| formula | symmetry | system | method | strain energy E<sub>s</sub> [meV atom⁻¹] | direction-averaged in-plane stress σ<sub>ip</sub> (positive for tension) [GPa] |
|---|---|---|---|---|---|
| Ge6 Se5 Te1 | C2/m, #12 | ε<sub>biax</sub> = -3% in the (010) plane, all other strains zero | MACE-MPA-0 (machine-learned potential) | 11.36 | -3.113 |